Simulation summary

Sr2Mg4CuAu [Amm2], 1 + 1 superlattice by GGA-PBEsol => average volume per atom 25.0 Å^3/atom